We ran DFT (r2SCAN) on CaCu2Si (P21/c) and found that its crystal density is 4.89 g/cm^3, its signed distance to the hull of all other phases (positive above) is 33 meV per atom, its atomization energy per atom is 3.95 eV atom⁻¹ and its total DOS at the Fermi energy is 0.21 per eV per atom.